| Formula | Symmetry | Functional | Isotropic aggregate V_S [km/s] | Elastic Debye temperature θ_D [K] |
|---|---|---|---|---|
| BaPtAu4 | Cmmm, No. 65 | PET-OMat-S (machine-learned potential) | 1.497 | 178.4 |